{"compound": "amorphous SiO2 surface with an OH density of 4.1 nm⁻²", "system": "reaction O-H* + Ru(EtCp)(NC4H4) → O-Ru(EtCp)* + pyrrole (Ru(EtCp)(NC4H4) = (ethylcyclopentadienyl)(pyrrolyl)ruthenium) at a full inhibitor layer of bis(dimethylamino)dimethylsilane (bound by SiMe2(NMe2)2 + H* → SiC4H12N* + C2H7N; 2.1 per nm²), supercell area 1.45 nm², p_gas = 10 Pa", "method": "transition-state theory on r2SCAN+rVV10", "remark": "not checked against measurements; one patch of a glass that a learned potential made; the slab has a lower form; with estimated vibrations", "Arrhenius activation energy for desorption of the gaseous product at 250 °C [eV]": 0.80, "log10 of the frequency factor for desorption of the gaseous product in s⁻¹ at 250 °C": 17.7, "decadic logarithm of the rate constant for release of the gaseous product from the surface in s⁻¹ at 250 °C": 10.0}